Simulation summary

the gas-phase reaction SiH3N(C(CH3)(NCH3))(CH3) → HMe-amd + SiH2, HMe-amd: N,N'-dimethylacetamidine; ωB97M-V//PBE0-D3(BJ) (remark: this method missed its lab check on main-group barriers; the saddle lies below the separated products); activation enthalpy at 298 K (one step): 147.1 kJ/mol
the gas-phase reaction CH3C(O)OH + cyclo[NHSiH2NHSiH2] → CH3C(O)OSiH2NHSiH2NH2, second reactant: a molecular model of a silazane ring of two Si; surface modeled: silicon nitride; PW6B95-D3(BJ)//ωB97X-D3(BJ) (remark: not checked against measurements; a structure keeps a stray imaginary mode); activation enthalpy at 298 K (from separated reactants, singlet path): -22.9 kJ/mol
gas-phase reaction Sn(tBu)(NMe2)3 + HF → SnF(NMe2)3 + isobutane; PBE0-D3(BJ) (remark: not checked against measurements; the barrier from the reactants' complex may be much higher); activation enthalpy at 298 K (one step, from separated reactants): 97.5 kJ/mol; activation entropy at 298 K and 1 bar (one step, from separated reactants): -155 J/(mol K)
gas-phase reaction GeH3(iBu) → GeH2 + isobutane; PBE0-D3(BJ) (remark: the same calculation in ωB97M-V missed its lab check); activation enthalpy at 298 K (one step): 235.5 kJ/mol; activation entropy at 298 K and 1 bar (one step): 1 J/(mol K)
gas-phase reaction As(NEt2)3 → AsH(NEt2)2 + EtN=CHMe; PBE0-D3(BJ) (remark: not checked against measurements); activation enthalpy at 298 K (one step): 294.5 kJ/mol; activation entropy at 298 K and 1 bar (one step): -9 J/(mol K)
gas-phase reaction cyclo[C(CH2CH3)(SiCl3)CHCHCHCH] → cyclo[C(CHCH3)CHCHCHCH] + SiHCl3; RPBE//PBE0-D3(BJ) (remark: the same calculation in ωB97M-V missed its lab check on main-group barriers); activation enthalpy at 298 K (one step): 273.6 kJ/mol
gas-phase reaction BH3 → BH + H2; optB88-vdW//ωB97M-V (remark: the same calculation in ωB97M-V missed its lab check on main-group barriers; the saddle lies below the separated products); activation enthalpy at 298 K (one step): 347.6 kJ/mol
gas-phase reaction B(NEt2)3 + H2S → B(NEt2)2(SH) + HNEt2; CCSD(T)//PBE0-D3(BJ) (remark: not checked against measurements; the barrier from the reactants' complex may be much higher); activation enthalpy at 298 K (one step, from separated reactants): 72.5 kJ/mol
gas-phase reaction Y(tBu)3 → YH(tBu)2 + Me2C=CH2; PBE0-D3(BJ) (remark: not checked against measurements; the saddle lies below the separated products); activation enthalpy at 298 K (one step): 52.0 kJ/mol; activation entropy at 298 K and 1 bar (one step): -7 J/(mol K)
gas-phase reaction BF3 + H2O → BF2(OH) + HF; r2SCAN-D4//PBE0-D3(BJ) (remark: not checked against measurements; the barrier from the reactants' complex may be much higher); activation enthalpy at 298 K (one step, from separated reactants): 51.5 kJ/mol
gas-phase reaction GaMe2(NEt2) → GaMe2(NHEt) + C2H4; r2SCAN-D4//PBE0-D3(BJ) (remark: not checked against measurements); activation enthalpy at 298 K (one step): 268.3 kJ/mol
gas-phase reaction Al(CH3CH(CH2)CH3)Br2 → Al(CH3)Br2 + CH3CHCH2; ωB97M-V//PBE0-D3(BJ) in PySCF (remark: this method missed its lab check on main-group barriers); activation enthalpy at 298 K (one step): 147.9 kJ/mol
gas-phase reaction In(NMe2)3 + NH3 → In(NH2)(NMe2)2 + HNMe2; ωB97M-V//PBE0-D3(BJ) (remark: not checked against measurements; the saddle lies below the separated products; the reactants first form a complex; the barrier from the reactants' complex may be much higher); activation enthalpy at 298 K (one step, from separated reactants): -20.1 kJ/mol; Gibbs energy of activation at 298 K and 1 bar (one step, from separated reactants): 26 kJ/mol; Gibbs energy of activation at 500 K and 1 bar (one step, from separated reactants): 57 kJ/mol; Gibbs energy of activation at 700 K and 1 bar (one step, from separated reactants): 87 kJ/mol
SiH<sub>2</sub>Cl<sub>2</sub> + Si<sub>2</sub>Cl<sub>6</sub> → SiH<sub>2</sub>ClSiCl<sub>3</sub> + SiCl<sub>4</sub> (silylation, gas phase); r2SCAN-D4//ωB97X-D3(BJ) (remark: not checked against measurements); activation enthalpy at 298 K (from separated reactants, singlet path): 257.2 kJ/mol
gas-phase reaction Mo(NtBu)2(OtBu)2 → Mo(NtBu)2(OH)(OtBu) + Me2C=CH2; ωB97M(2)//ωB97M-V (remark: not checked against measurements); activation enthalpy at 298 K (one step): 232.1 kJ/mol
gas-phase reaction Mo(acac)3 + NH3 → Mo(NH2)(acac)2 + Hacac, acac: acetylacetonato; ωB97M(2)//PBE0-D3(BJ) (remark: not checked against measurements; the saddle lies below the separated products; the barrier from the reactants' complex may be much higher); activation enthalpy at 298 K (one step, from separated reactants): 136.6 kJ/mol
the gas-phase reaction SiMe3(OEt) + NH3 → SiMe2(NH2)(OEt) + CH4; ωB97M-V//PBE0-D3(BJ) (remark: not checked against measurements; the barrier from the reactants' complex may be much higher); activation enthalpy at 298 K (one step, from separated reactants): 195.7 kJ/mol; Gibbs energy of activation at 298 K and 1 bar (one step, from separated reactants): 241 kJ/mol; Gibbs energy of activation at 500 K and 1 bar (one step, from separated reactants): 272 kJ/mol; Gibbs energy of activation at 700 K and 1 bar (one step, from separated reactants): 302 kJ/mol
gas-phase reaction SbH2(vinyl) → SbH + C2H4; PBE0-D3(BJ) (remark: not checked against measurements; the products need a change of spin); activation enthalpy at 298 K (one step): 129.6 kJ/mol; activation entropy at 298 K and 1 bar (one step): -4 J/(mol K)
oxidative addition reaction RuCl₂(CO)₂ + HCl → RuHCl₃(CO)₂ in the gas phase; PW6B95-D3(BJ)//ωB97X-D3(BJ) (remark: the same calculation in ωB97M-V missed its lab check on activation energies); activation enthalpy at 298 K (from separated reactants, singlet path): 69.7 kJ/mol
gas-phase reaction Ru(C2H5)Cp(CO)2 + Si(OH)(NH2)3 → Ru(OSi(NH2)3)(C2H5)(CO)2 + CpH, second reactant: a molecular model of a silanol on nitride; surface modeled: silicon nitride; PBE0-D3(BJ)//ωB97X-D3(BJ) (remark: not checked against measurements; the saddle lies below the separated products; another of the model's groups binds in the highest saddle, which may lie too low; part of the path wasn't followed, so the barrier may be higher); activation enthalpy at 298 K (from separated reactants, singlet path): 64.2 kJ/mol
oxidative addition RhCl(CO)(g) + CH<sub>3</sub>CH<sub>2</sub>I(g) → Rh(C<sub>2</sub>H<sub>5</sub>)ClI(CO)(g); PW6B95-D3(BJ)//ωB97X-D3(BJ) (remark: the same calculation in ωB97M-V missed its lab check on activation energies; backside and radical paths weren't searched); activation enthalpy at 298 K (from separated reactants, singlet path): -43.4 kJ/mol
gas-phase reaction H2O + cyclo[OSiH2OSiH2OSiH2OSiH2] → HOSiH2OSiH2OSiH2OSiH2OH, second reactant: a molecular model of a siloxane ring of four Si; surface modeled: silica; ωB97M-V//ωB97X-D3(BJ) (remark: not checked against measurements); activation enthalpy at 298 K (from separated reactants, singlet path): 103.4 kJ/mol
the gas-phase reaction VCp2 + NH3 → VCp(NH2) + CpH; CCSD(T)//PBE0-D3(BJ) (remark: not checked against measurements; the saddle lies below the separated products; the barrier from the reactants' complex may be much higher); activation enthalpy at 298 K (one step, from separated reactants): 165.6 kJ/mol
gas-phase reaction GeCl3(NHtBu) → GeCl3(NH2) + Me2C=CH2; ωB97M(2)//PBE0-D3(BJ) (remark: not checked against measurements); activation enthalpy at 298 K (one step): 270.7 kJ/mol
gas-phase reaction Si(NHMe)4 → SiH(NHMe)3 + HN=CH2; CCSD(T)//PBE0-D3(BJ) (remark: not checked against measurements); activation enthalpy at 298 K (one step): 331.6 kJ/mol
gas-phase silylation CoCp2 + SiH4 → Co(SiH3)Cp + CpH; PBE0-D3(BJ)//ωB97X-D3(BJ) (remark: not checked against measurements); activation enthalpy at 298 K (from separated reactants, quartet path): 135.1 kJ/mol
gas-phase reaction MoCl5 + cyclo[CH2SiH2CH2SiH2] → Mo(CH2SiH2CH2SiH2Cl)Cl4, second reactant: a molecular model of a carbosilane ring of two Si; surface modeled: a low-k organosilicate; PBE0-D3(BJ)//ωB97X-D3(BJ) (ωB97X-V for some structures) (remark: not checked against measurements); activation enthalpy at 298 K (from separated reactants, doublet path): 69.1 kJ/mol
gas-phase reaction Si(OMe)3(OEt) → SiH(OMe)3 + MeCHO; PBE0-D3(BJ) (remark: not checked against measurements); activation enthalpy at 298 K (one step): 292.5 kJ/mol; activation entropy at 298 K and 1 bar (one step): -17 J/(mol K)
gas-phase reaction Hf(N(CH3)2)4 + cyclo[NHSiH2NHSiH2] → Hf(cyclo[NSiH2NHSiH2])(N(CH3)2)3 + HN(CH3)2, second reactant: a molecular model of a silazane ring of two Si; surface modeled: silicon nitride; PBE0-D3(BJ)//ωB97X-D3(BJ) (remark: not checked against measurements; a structure keeps a stray imaginary mode); activation enthalpy at 298 K (from separated reactants, singlet path): -16.7 kJ/mol
gas-phase addition pathway from WO<sub>2</sub>Cl<sub>2</sub> + CH<sub>4</sub> to W(CH<sub>3</sub>O)(OH)Cl<sub>2</sub>; CCSD(T)//ωB97X-D3(BJ) (remark: not checked against measurements; strong spin-orbit coupling is left out; its basis overbinds saddles with such heavy atoms, so the barrier is probably too low); activation enthalpy at 298 K (from separated reactants, singlet path): 374.5 kJ/mol
gas-phase reaction IrHF4 → IrF3 + HF; ωB97M-V//PBE0-D3(BJ) (remark: not checked against measurements; spin-orbit coupling is treated only roughly; a ground state's spin is unsure); activation enthalpy at 298 K (one step): 63.8 kJ/mol; Gibbs energy of activation at 298 K and 1 bar (one step): 62 kJ/mol; Gibbs energy of activation at 500 K and 1 bar (one step): 61 kJ/mol; Gibbs energy of activation at 700 K and 1 bar (one step): 60 kJ/mol
gas-phase reaction RuO4 + SiH3OH → RuO3(OSiH3)(OH), second reactant: a molecular model of a lone silanol, in its smallest model; surface modeled: silica; PBE0-D3(BJ)//ωB97X-D3(BJ) (remark: not checked against measurements); activation enthalpy at 298 K (from separated reactants, singlet path): 110.4 kJ/mol